Within r2SCAN+rVV10, the reaction O-Zr(NMe2)3* → O-ZrH(NMe2)2* + MeN=CH2 (β-hydride elimination; following O-H* + Zr(NMe2)4 → O-Zr(NMe2)3* + HNMe2; the grafted Zr is bonded to one O and one OH of the surface) on α-cristobalite SiO2(101) surface with a single-silanol density of 4.9 nm⁻² (A = 1.63 nm² per surface cell) is found to have a r(Zr-H), bond formed, in the product geometry of 1.96 angstrom.